First-principles data

Mn4CoNi3Ge4 [Pm]
functional: r2SCAN
highest spin moment in any atom-centred sphere: 3.69 μ_B

magnesium palladium silicide Mg₂PdSi [P6₃/mmc]
functional: r2SCAN
unscreened intraband plasma energy: 5.02 eV
unscreened plasma energy (minimum over polarisation directions): 3.01 eV
energy of the lowest plasmon mode: 14.95 eV
fraction of incident sunlight absorbed by an opaque specimen: 46 %
daylight transmittance of a 10 nm film: 25 %
width of the hyperbolic frequency range: 0.23 eV